Computed values

1. InGaS3 (P61): r2SCAN+rVV10 net moment 0.0 μB per atom
2. Ba3Mn2Cu4As2Te4 (I4/mmm): r2SCAN+rVV10 net moment 0.0 μB per atom
3. rock-salt barium sulfide (Fm-3m): SCAN net moment 0.0 μB per atom
4. MnFeCo2 (Fm-3m): r2SCAN net moment 2.3 μB per atom